* RuCp2 adsorbed on bare TiN(111), ending in Ti, coverage 1.08 per nm², intact: r²SCAN+rVV10 (remark: partly dissociated, with a bond stretched by over 18%; may include a change of the slab's magnetic state; the slab's magnetism is unchecked; the slab's magnetism is probably much exaggerated; at best metastable, as a reacted form is lower in r2SCAN+rVV10) adsorbate distortion energy 9.28 eV